Computed values

(101) face of alpha-cristobalite SiO2 carrying 4.9 hydroxyls per square nanometre as single silanols, surface O atom (bonded to Si, and to Si of the adsorbate; 0.1 Å above the adsorbate-free surface's top heavy atom) beside the adsorbed product of the step O-Si(SiCl3)Cl2* + H2O → O-Si(SiCl3)Cl(OH)* + HCl (earlier: Si2Cl6 binds at O-H and loses Cl as HCl; SiCl3 = trichlorosilyl), coverage 0.61 per nm²
functional: r²SCAN on r²SCAN+rVV10 geometries
remark: the product may have lower forms
ground-state Bader charge of O: -1.62 e
Q_Bader of O (final state, incl. core-hole charge): -0.91 e

a shorted capacitor of wurtzite AlN (0001) between Rh(001) electrodes, 8 cation planes thick, fcc Rh strained to fit the film, abrupt single-domain model, planes counted from the interface that the polarization points away from
functional: r²SCAN+rVV10
remark: not checked against measurements
N(EF) in cation plane 7: 0.0080 per eV per cation
N(EF) in cation plane 8: 0.014 per eV per cation

bare TiN(100) surface, reaction [C2H6N]* + Ru(chd)(CO)3 → [C2H6N]Ru(chd)(CO)2* + CO (Ru(chd)(CO)3 = tricarbonyl(1,3-cyclohexadiene)ruthenium) at a full inhibitor layer of bis(dimethylamino)dimethylsilane (bound by SiMe2(NMe2)2 → SiC4H12N* + C2H6N*; 1.1 per nm²), 1.78 nm² cell, gas at 10 Pa
functional: transition-state theory on r²SCAN+rVV10
remark: not checked against measurements; a spectator ligand has slipped on or left its metal; from a constrained structure, not a true saddle; its electronic state is in doubt; the true top may be higher; with estimated vibrations
log10 of the net turnover frequency in s⁻¹ at 150 °C, neglecting competing reactions: -20.0
log10 of the net turnover frequency in s⁻¹ at 250 °C, neglecting competing reactions: -16.8
log10 of the net turnover frequency in s⁻¹ at 350 °C, neglecting competing reactions: -14.5

electron-induced heterolytic dissociation MoCl(CO)5 → MoCl(CO)4⁻ + CO⁺ in the gas phase
functional: r²SCAN-D4//ωB97X-D3(BJ)
remark: not checked against measurements
0 K thermochemical limit for the reaction: 11.44 eV

monoclinic HfO2, carbon–vacancy pair moving on the oxygen sublattice, path: the lowest for long-range travel along one line, charge 0
functional: DFT (PBEsol)
remark: not checked against measurements
lowest principal value of the elastic dipole difference, saddle point minus orientation-averaged ground state (positive = expansive): -10.0 eV
second-largest eigenvalue of the migration dipole tensor P_sad − ⟨Pgs⟩, ground state averaged over its orientations, positive sign for dilation: 12.3 eV
largest eigenvalue of ΔPij = Pij(saddle) − ⟨Pij(ground state)⟩ averaged over orientations (positive for lattice expansion): 17.5 eV

cleavage of the Si–O bond in Si(CH3)3-OSi(OH)3 (a model cluster for a silylated oxide or low-k dielectric) by aqueous NH2O⁻, 3 further explicit waters, etchant at 1 mol/L, associative path
functional: ωB97M-V/C-PCM//B3LYP-D4
remark: this method missed its lab check
complexation free energy at 25 °C (reactant complex minus separated reactants): -29.7 kJ/mol
Gibbs energy of activation Δ‡G for TS1 measured from the isolated reactants (formation of the Si-O bond, 25 °C): 76.4 kJ/mol
Gibbs free energy of the intermediate (adduct) relative to the separated reactants at 25 °C: 46.1 kJ/mol
Gibbs free energy of TS2 (Si–O bond cleavage) relative to the separated reactants at 25 °C: 55.1 kJ/mol
Gibbs free energy of the product complex relative to the separated reactants at 25 °C: 15.2 kJ/mol

the Al adatom on Al-terminated θ-CuAl2(110), top atoms shifted to the lowest form found in the cut's own cell
functional: DFT (PBEsol)
remark: not checked against measurements
300 °C effective formation energy referred to the bulk crystal at stoichiometry: 0.37 eV

gaseous TiOF, name: fluorooxotitanium
functional: B2GP-PLYP-D3(BJ)//ωB97X-D3(BJ)
remark: not checked against measurements; a ground state's spin is unsure
EA_adiab: 1.34 eV
E(neutral) − E(anion) at the anion's equilibrium geometry: 1.36 eV

elementary step HF(ads) → F(ads) + H(ads) on the Si-terminated (011) surface of MnP-type RhSi (axes b < a < c)
functional: harmonic transition-state theory on r²SCAN+rVV10//rev-vdW-DF2
remark: the same calculation in rev-vdW-DF2 missed its lab check on barriers
log10 k_fwd (s⁻¹) at 200 °C: 11.3
log10 k_fwd (s⁻¹) at 300 °C: 11.3
log10 k_fwd (s⁻¹) at 400 °C: 11.3
log10 of the reverse rate constant in s⁻¹ at 300 °C, per site at unit coverages: -2.9
log10 of the reaction probability per gas-surface collision at 300 °C: -0.2

zinc blende ZnO doped with 50% Ca on the cation sites, stress-free, one quasi-random Zn24Ca24O48 cell
functional: HSE06 on r²SCAN+rVV10 geometries
remark: not checked against measurements
valence band offset relative to the wurtzite phase (anion-aligned): -0.14 eV
CBO with respect to the wurtzite phase (anion-aligned, positive if higher than in wurtzite): -0.10 eV

GeH4 adsorbed on bare Mo(110), coverage 0.89 per nm², reacted: split into GeH (on Mo) and 3 × H (on Mo), 3 Ge-H bonds opened
functional: r²SCAN+rVV10
closest bonding distance of adsorbate Ge to surface Mo: 2.50 Å
closest bonding distance of adsorbate H to surface Mo: 1.94 Å

NaHg2 in No. 191
functional: PBEsol + Boltzmann transport with electron-phonon scattering
remark: the same calculation in r2SCAN missed its lab check on Hall coefficients for a constant mean free path; the lattice has imaginary phonons at 295 K in one or more functionals; the phonons aren't converged
ordinary Hall coefficient for B ∥ a and ωcτ ≪ 1 at 295 K (RH < 0 for electrons): -1.09 ×10⁻¹⁰ m³/C
initial slope dρ_H/dB of the ordinary Hall resistivity at 295 K for B ∥ c (negative if electron-like): -2.92 ×10⁻¹⁰ m³/C
directionally averaged low-field Hall coefficient R0 at T = 295 K: -1.70 ×10⁻¹⁰ m³/C
phonon-limited Hall mobility at 295 K from direction-averaged transport coefficients: 11 cm²/Vs

CH2NCH2CH2N* on Al/Ni-terminated NiAl(110)
functional: r²SCAN+rVV10//rev-vdW-DF2
remark: the same calculation in rev-vdW-DF2 missed its lab check
E_form (ref. CH4(g), NH3(g), H2(g)): 3.53 eV

a single Ru adatom on Ag(110)
functional: DFT (PBEsol)
remark: the same calculation in r2SCAN+rVV10 missed its lab check on barriers; the adatom is metastable, as it's lower once it enters or rearranges the surface
hopping barrier along the easiest diffusion direction: 0.471 eV
hopping diffusion barrier along the second easiest direction: 1.934 eV
exchange diffusion barrier with a surface atom: 0.331 eV

4H-SiC, Mg_Si center, 4H polytype, charge 0, spin 1, on the quasi-cubic site of Si, about Cs symmetry
functional: DD-PBE0 on HSE06 geometries
remark: such values missed their lab check; not corrected for spin contamination
spin-spin contribution to the zero-field splitting D: 1521 MHz
unsigned ZFS E value (electron spin dipolar term only): 164 MHz

polar-oriented Al0.25Ga0.75N with Si3N4 overlayers, model's 27 N atoms bonded to three Ga and one Al in the Al0.25Ga0.75N in a stack
functional: PBEsol on HSE06 geometries
remark: atoms' shifts narrowly missed their lab check; one small model of the interface
mean initial-state ΔBE(N 1s) relative to the Al0.25Ga0.75N interior average: -0.01 eV
lower end of the range of initial-state N 1s binding energy shifts from the average line inside the Al0.25Ga0.75N: -0.23 eV
max ΔBE(N 1s), initial state only, vs. the mean line inside the Al0.25Ga0.75N: 0.20 eV

gaseous YH3⁺, doublet, rearranged, cation of: yttrium trihydride
functional: ωB97X-D3(BJ)
minimum Y-H distance: 1.913 Å

amorphous In-Ga-Zn oxide (In:Ga:Zn = 3:1:1), In atom (neighbours O at 2.03, 2.08, 2.20 and 2.36 Å; H at 1.86 Å; nearest metal In at 3.09 Å; 1.86 Å from the defect) at an O vacancy holding two H (charge +2; as one H on metal and a hydroxyl; the missing O was bonded to 2 In and 2 Zn; nearest metals In at 2.0 Å, Zn at 2.2 Å, In at 2.4 Å, Zn at 2.7 Å and Zn at 3.1 Å)
functional: LAK ΔSCF on r²SCAN geometries
remark: not checked against measurements; a learned potential made the glass; without the cell's charged background, about 0.2 eV higher per unit of positive charge
XPS chemical shift ΔEb of the In 3d level relative to its mean in the defect-free film: 0.53 eV

amorphous InZnO_x (In/Zn = 1/3), O atom (bonded to 1 In and 3 Zn at 1.90 to 2.22 Å), defect-free, quenched sample 2
functional: HSE06 on r²SCAN geometries
remark: such values missed their lab check; a learned potential made the glass
¹⁷O QCC (C_Q): 3.47 MHz

In2O3 (bixbyite), (111) surface, no adsorbates, ligand transfer O* + Hacac → O-H* + acac*, which hands acac to a top In atom (originally bonded to 5 O), 1.78 nm² cell
functional: r²SCAN+rVV10
remark: not checked against measurements
pre-reaction adsorption energy, negative for a bound state: -1.51 eV
reaction energy relative to the separated reactants: -1.90 eV
reaction energy (from the separated reactants to the product, in the surface's lowest form found): -2.26 eV

the gas-phase dissociative ionization e⁻ + AlH2(NHMe) → AlH(NHMe)⁺ + H + 2 e⁻
functional: B2GP-PLYP-D3(BJ)//ωB97X-D3(BJ)
remark: not checked against measurements
0 K thermochemical limit for the reaction: 10.27 eV

amorphous InGaO_x (In/Ga = 1/2), O atom (bonded to 1 In and 2 Ga at 1.84 to 2.17 Å) (the lower in coupling of 2 such), defect-free, quenched sample 1
functional: DFT (r2SCAN)
remark: such values missed their lab check; a learned potential made the glass
¹⁷O QCC (C_Q): -5.67 MHz
asymmetry parameter η of the electric field gradient tensor: 0.72

the reaction Ni(CH2CHCH2)2* → Ni(CH2CHCH2)(CH2CHCH)* + H* on Ni-terminated δ-Ni2Si(100) (axes b < a < c)
functional: RPBE//rev-vdW-DF2
remark: this method puts whole depositions too far uphill
ΔE of reaction with adsorbates at infinite separation: 0.15 eV

O vacancy in an m-HfO2(010) stack contacted on both sides by Pt(111) electrodes, 4.5 Å from the electrode's outer plane at interface 2, in the monoclinic HfO2, at a site bonded to 3 Hf, 9.4×10¹³ per cm²
functional: DFT (r2SCAN)
remark: one site in one model; includes a wider rearrangement of the stack; only its sign was checked against measurements
electron barrier shift (positive for an increase in effective work function): -0.39 eV

the second transition state in the aqueous cleavage of the Si-N bond of Si(OH)3-NHSi(CH3)3 (a cluster model of SiCN) by water, 3 further explicit waters, in pure water, associative path; at this point: Si-N breaks
functional: B3LYP-D4/C-PCM
Si–N(leaving group) distance: 2.752 Å
modulus of the imaginary frequency ωi: 59 cm-1

Al(NMe2)3 adsorbed on bare cubic TaN(100), distorted, coverage 0.65 per nm², intact
functional: vdW-DF2
remark: the same calculation in r2SCAN+rVV10 missed its lab check; the clean slab has a lower form in this method; the thin slab distorts; counts from the monomer, though the vapour can be largely dimers; the surface is metastable, as it has a lower form
electronic adsorption energy ΔE_ads, exothermic negative: -2.94 eV

gas-phase reaction PMe2(NHtBu) → PMe2 + NHtBu
functional: CCSD(T)//PBE0-D3(BJ)
remark: not checked against measurements
bond strength as the dissociation enthalpy at T = 298 K: 316.3 kJ/mol

gas-phase reaction ZrBr3 → ZrBr2 + Br
functional: PBE0-D3(BJ)
remark: not checked against measurements; a ground state's spin is unsure
ΔrH(298 K): 438.6 kJ/mol
reaction entropy ΔS at T = 298 K and p = 1 bar: 136 J/(mol K)

180° DW on (11-20) in wurtzite-type Zn0.500Mg0.500O, the armchair inversion boundary, one random arrangement of 240 sites
functional: PBEsol on r²SCAN+rVV10 geometries
remark: not checked against measurements
domain wall energy: 172 mJ/m²
average Peierls-type barrier for one-step motion of a flat domain wall: 114 mJ/m²

bulk CuCl crystal in F-43m, etch reaction CuCl(s) + CH3COOH(g) → Cu(CH3COO)(g) + HCl(g)
functional: rev-vdW-DF2//r²SCAN+rVV10
remark: only r2SCAN+rVV10 has a lab check's verdict
overall reaction energy per removed atom: 2.95 eV

low-density amorphous InGaZnO4 (4.75 g/cm³), O atom (bonded to 2 In and 1 Zn at 1.89 to 2.09 Å), defect-free, quenched sample 3
functional: LAK on r²SCAN geometries
remark: such values missed their lab check; a learned potential made the glass
¹⁷O QCC (C_Q): 4.66 MHz

gaseous Ir(C2H4)2, name: bis(ethylene)iridium
functional: CCSD(T)//ωB97X-D3(BJ)
remark: not checked against measurements; a ground state's spin is unsure; the ion may have a lower form
adiabatic ionisation energy: 7.43 eV